When monoclinic P21/c Hf0.5Zr0.5O2 (coherent with the (101) plane of the polar phase at +3% biaxial strain, in its own most stable orientation, one SQS supercell (Hf16Zr16O64)) is calculated with r2SCAN+rVV10, the Z*(Hf), mean is 5.21 e, the Z*(Zr), mean is 5.28 e and the Z*(O), mean is -2.62 e. We ran r2SCAN+rVV10 on HfO2 in the polar orthorhombic Pca2_1 phase ((011) film, -1% epitaxial strain) and found that its Z*(Hf), mean is 5.21 e and its Z*(O), mean is -2.60 e.